According to DFT-r2SCAN, Ti6O11(OH)2 in C2/m has a magnetic moment per atom of 0.00 μ_B/atom.
According to DFT-r2SCAN, Cd2Dy in P6/mmm (remark: 4f moments left out) has a magnetic moment per atom of 0.00 μ_B/atom.
At the r²SCAN+rVV10 level, BiNdCa in I4/mmm (remark: 4f moments left out; the magnetic order is undecided) shows a magnetic moment per atom of 0.14 μ_B/atom.
According to DFT-r2SCAN, Ca2Zn16Al in R3m has a magnetic moment per atom of 0.00 μ_B/atom.